Calculated properties

When Zn5IrLa6 [Cmmm] is calculated with r²SCAN, the lanthanum 5d occupation number per atom is 2.6, the DOS-weighted average of E − EF over occupied La 5d states is -1.86 eV, the lanthanum 4f occupation number per atom is 0.2, the DOS-weighted average of E − EF over occupied La 4f states is -1.25 eV, the iridium 5d occupation number per atom is 8.0 and the DOS-weighted average of E − EF over occupied Ir 5d states is -2.52 eV.
We ran r2SCAN+U on NiMg2SbO6 [P2_1/m] and found that its oxygen 2p occupation number per atom is 5.2 and its centroid of the occupied O 2p PDOS (E_VBM = 0) is -2.66 eV.
We ran r²SCAN on SnZr4C3 [P6_3/mmc] and found that its zirconium 4d occupation number per atom is 2.8, its tin 5s occupation number per atom is 1.4, its DOS-weighted average of E − EF over occupied Sn 5s states is -7.65 eV, its tin 5p occupation number per atom is 2.8, its DOS-weighted average of E − EF over occupied Sn 5p states is -3.00 eV and its carbon 2p occupation number per atom is 3.3.
When Cr2MnK3Se6 [C2/m] is calculated with r²SCAN, the potassium 3p occupation number per atom is 6.0, the DOS-weighted average of E − EF over occupied K 3p states is -14.54 eV, the manganese 3d occupation number per atom is 5.2, the DOS-weighted average of E − EF over occupied Mn 3d states is -3.48 eV, the chromium 3d occupation number per atom is 4.7 and the DOS-weighted average of E − EF over occupied Cr 3d states is -2.37 eV.
We ran r²SCAN on YMnAlS4 [Imma] and found that its yttrium 4d occupation number per atom is 1.8, its manganese 3d occupation number per atom is 5.3, its centroid of the occupied Mn 3d PDOS (E_VBM = 0) is -2.82 eV, its aluminum 3p occupation number per atom is 1.5, its sulfur 3p occupation number per atom is 4.9 and its centroid of the occupied S 3p PDOS (E_VBM = 0) is -2.91 eV.
When Al5GaPd6 [Immm] is calculated with r²SCAN, the palladium 4d occupation number per atom is 9.4, the DOS-weighted average of E − EF over occupied Pd 4d states is -4.08 eV, the gallium 4s occupation number per atom is 1.0, the DOS-weighted average of E − EF over occupied Ga 4s states is -7.95 eV, the gallium 4p occupation number per atom is 2.2 and the DOS-weighted average of E − EF over occupied Ga 4p states is -4.30 eV.
We ran r²SCAN on GaNi2Sc2 [C2/c] and found that its gallium 4p occupation number per atom is 2.8 and its DOS-weighted average of E − EF over occupied Ga 4p states is -2.87 eV.
We ran r²SCAN on V2Ru3Ga [P4/mmm] and found that its vanadium 3d occupation number per atom is 3.7, its DOS-weighted average of E − EF over occupied V 3d states is -2.96 eV, its ruthenium 4d occupation number per atom is 7.3, its DOS-weighted average of E − EF over occupied Ru 4d states is -3.35 eV, its gallium 4s occupation number per atom is 1.0 and its DOS-weighted average of E − EF over occupied Ga 4s states is -8.01 eV.
We ran r2SCAN+U+rVV10 on PdCu2K3Br9 [P-3m1] and found that its potassium 3p occupation number per atom is 6.0, its DOS-weighted average of E − EF over occupied K 3p states is -12.93 eV, its copper 3d occupation number per atom is 9.7, its DOS-weighted average of E − EF over occupied Cu 3d states is -2.76 eV, its palladium 4d occupation number per atom is 8.7 and its DOS-weighted average of E − EF over occupied Pd 4d states is -3.12 eV.
When AlBiS2 [P3m1] is calculated with r2SCAN+rVV10, the bismuth 6s occupation number per atom is 1.9, the DOS-weighted average of E − EF over occupied Bi 6s states is -11.00 eV, the bismuth 6p occupation number per atom is 2.7, the DOS-weighted average of E − EF over occupied Bi 6p states is -3.26 eV, the aluminum 3p occupation number per atom is 1.7 and the sulfur 3p occupation number per atom is 4.7.
We ran r²SCAN on Ga5Ir [I4/mcm] and found that its iridium 5d occupation number per atom is 8.0, its DOS-weighted average of E − EF over occupied Ir 5d states is -3.35 eV, its gallium 4s occupation number per atom is 1.1, its DOS-weighted average of E − EF over occupied Ga 4s states is -6.26 eV, its gallium 4p occupation number per atom is 2.0 and its DOS-weighted average of E − EF over occupied Ga 4p states is -4.05 eV.
We ran r2SCAN+rVV10 on SnBiSr2Se5 [Cmc2_1] and found that its selenium 4p occupation number per atom is 4.9 and its DOS-weighted average of E − EF over occupied Se 4p states is -3.53 eV.
When Sn7Zn2Ba3 [Cmmm] is calculated with r²SCAN, the tin 5p occupation number per atom is 3.1 and the DOS-weighted average of E − EF over occupied Sn 5p states is -2.41 eV.
We ran r²SCAN on Sn4ZnIr3La2 [P-4m2] and found that its lanthanum 5d occupation number per atom is 2.1, its DOS-weighted average of E − EF over occupied La 5d states is -2.34 eV, its lanthanum 4f occupation number per atom is 0.2, its DOS-weighted average of E − EF over occupied La 4f states is -1.60 eV, its iridium 5d occupation number per atom is 8.2 and its DOS-weighted average of E − EF over occupied Ir 5d states is -2.39 eV.
We ran r²SCAN on Bi2Mo3O16Te2 [C2/c] and found that its bismuth 6s occupation number per atom is 1.8, its centroid of the occupied Bi 6s PDOS (E_VBM = 0) is -7.63 eV, its bismuth 6p occupation number per atom is 1.2, its centroid of the occupied Bi 6p PDOS (E_VBM = 0) is -3.72 eV, its molybdenum 4d occupation number per atom is 3.4 and its centroid of the occupied Mo 4d PDOS (E_VBM = 0) is -4.32 eV.
When C11H14BrNO3 [P2_1] is calculated with r2SCAN+rVV10, the carbon 2p occupation number per atom is 2.7, the centroid of the occupied C 2p PDOS (E_VBM = 0) is -4.68 eV, the hydrogen 1s occupation number per atom is 0.7, the centroid of the occupied H 1s PDOS (E_VBM = 0) is -4.93 eV, the oxygen 2p occupation number per atom is 4.6 and the centroid of the occupied O 2p PDOS (E_VBM = 0) is -3.45 eV.
We ran r²SCAN on GeSi3O8 [P3221] and found that its oxygen 2p occupation number per atom is 5.2 and its centroid of the occupied O 2p PDOS (E_VBM = 0) is -2.46 eV.
When Nb3Rh2Ir3 [Immm] is calculated with r²SCAN, the niobium 4d occupation number per atom is 4.1, the DOS-weighted average of E − EF over occupied Nb 4d states is -3.02 eV, the rhodium 4d occupation number per atom is 8.2, the DOS-weighted average of E − EF over occupied Rh 4d states is -3.01 eV, the iridium 5d occupation number per atom is 7.9 and the DOS-weighted average of E − EF over occupied Ir 5d states is -3.34 eV.
We ran r²SCAN on V2ZnTe2O10 [P-1] and found that its zinc 3d occupation number per atom is 9.9, its centroid of the occupied Zn 3d PDOS (E_VBM = 0) is -4.48 eV, its vanadium 3d occupation number per atom is 2.9, its centroid of the occupied V 3d PDOS (E_VBM = 0) is -3.71 eV, its tellurium 5s occupation number per atom is 1.4 and its centroid of the occupied Te 5s PDOS (E_VBM = 0) is -8.11 eV.
We ran r²SCAN on Nb2Hf3B6 [Cmmm] and found that its hafnium 5d occupation number per atom is 3.0, its DOS-weighted average of E − EF over occupied Hf 5d states is -2.89 eV, its niobium 4d occupation number per atom is 4.1, its DOS-weighted average of E − EF over occupied Nb 4d states is -2.54 eV, its boron 2p occupation number per atom is 2.5 and its DOS-weighted average of E − EF over occupied B 2p states is -4.05 eV.
When Rh4BaAs2 [P4_2/mnm] is calculated with r²SCAN, the arsenic 4p occupation number per atom is 3.6 and the DOS-weighted average of E − EF over occupied As 4p states is -4.26 eV.
When Mn4YLa3Si4 [P4mm] is calculated with r²SCAN, the manganese 3d occupation number per atom is 5.6, the DOS-weighted average of E − EF over occupied Mn 3d states is -3.29 eV, the silicon 3p occupation number per atom is 3.3 and the DOS-weighted average of E − EF over occupied Si 3p states is -2.66 eV.
We ran r²SCAN on Pd4Zr3 [R-3] and found that its zirconium 4d occupation number per atom is 2.9, its DOS-weighted average of E − EF over occupied Zr 4d states is -2.61 eV, its palladium 4d occupation number per atom is 9.2 and its DOS-weighted average of E − EF over occupied Pd 4d states is -3.84 eV.
We ran r2SCAN+rVV10 on CsCuIn2Br8 [R-3] and found that its indium 5p occupation number per atom is 1.5, its bromine 4p occupation number per atom is 5.4 and its centroid of the occupied Br 4p PDOS (E_VBM = 0) is -3.11 eV.
We ran r2SCAN+rVV10 on C11H10N2 [P-1] and found that its carbon 2p occupation number per atom is 2.8, its centroid of the occupied C 2p PDOS (E_VBM = 0) is -4.55 eV, its hydrogen 1s occupation number per atom is 0.7, its centroid of the occupied H 1s PDOS (E_VBM = 0) is -5.51 eV, its nitrogen 2p occupation number per atom is 3.4 and its centroid of the occupied N 2p PDOS (E_VBM = 0) is -5.11 eV.
When SnBaO3 [R-3] is calculated with r²SCAN, the barium 5p occupation number per atom is 5.9, the centroid of the occupied Ba 5p PDOS (E_VBM = 0) is -10.43 eV, the tin 5s occupation number per atom is 0.7, the centroid of the occupied Sn 5s PDOS (E_VBM = 0) is -5.51 eV, the tin 5p occupation number per atom is 0.9 and the centroid of the occupied Sn 5p PDOS (E_VBM = 0) is -2.97 eV.
When HgAsF7 [P2_1/c] is calculated with r2SCAN+rVV10, the fluorine 2p occupation number per atom is 5.6 and the centroid of the occupied F 2p PDOS (E_VBM = 0) is -2.46 eV.
When DyNiBi [F-43m] is calculated with r²SCAN, the dysprosium 5d occupation number per atom is 2.3, the centroid of the occupied Dy 5d PDOS (E_VBM = 0) is -2.55 eV, the nickel 3d occupation number per atom is 9.0, the centroid of the occupied Ni 3d PDOS (E_VBM = 0) is -1.79 eV, the bismuth 6s occupation number per atom is 1.6 and the centroid of the occupied Bi 6s PDOS (E_VBM = 0) is -11.51 eV.
We ran r²SCAN on NiIr4In5 [P4/mmm] and found that its indium 5p occupation number per atom is 2.1 and its DOS-weighted average of E − EF over occupied In 5p states is -4.56 eV.
When Li2SrZrCl8 [P-1] is calculated with r2SCAN+rVV10, the zirconium 4d occupation number per atom is 2.4, the chlorine 3p occupation number per atom is 5.6 and the centroid of the occupied Cl 3p PDOS (E_VBM = 0) is -1.46 eV.
We ran r²SCAN on Y2Pd2Ag3 [C2/m] and found that its yttrium 4d occupation number per atom is 2.0, its DOS-weighted average of E − EF over occupied Y 4d states is -2.44 eV, its palladium 4d occupation number per atom is 9.3, its DOS-weighted average of E − EF over occupied Pd 4d states is -3.28 eV, its silver 4d occupation number per atom is 9.8 and its DOS-weighted average of E − EF over occupied Ag 4d states is -5.04 eV.
When Fe4MnSiB2 [I4/mcm] is calculated with r²SCAN, the boron 2p occupation number per atom is 2.8 and the DOS-weighted average of E − EF over occupied B 2p states is -4.90 eV.